Simulation summary

PBEsol ΔSCF on r2SCAN+rVV10 geometries predicts that a surface In atom (bonded to 5 O, and to N of the adsorbate; 0.9 Å below the adsorbate-free surface's top heavy atom) beside intact adsorbed aniline on bare bixbyite In2O3(111) (coverage 0.56 per nm²) (remark: its calibration, in a metal, may not carry over) has a core-level In 3d5/2 binding energy (from the vacuum level of the adsorbate-free surface, calibrated to one measured line) of 449.20 eV.